KMn2AsTe in I4mm / r²SCAN+rVV10 / mass density 4.51 g cm⁻³ / energy above the convex hull of competing phases -7 meV atom⁻¹ / cohesive energy of the solid 3.43 eV atom⁻¹